First-principles data

InGaAl₂N₄ (P3m1, #156) by PBE (remark: without LO-TO splitting) → highest optical phonon frequency at Γ 782 cm^-1